RuCl4 adsorbed on Ru(0001) precovered with 5.9 Cl per nm², 1.02 nm² cell
functional: rev-vdW-DF2
remark: an adsorbed state may be short-lived
shortest Ru-Ru bond length at the adsorbate/surface interface: 2.32 Å
shortest Cl–Ru bond length between adsorbate and surface: 2.38 Å
longest Ru–Cl bond in the adsorbed species: 2.39 Å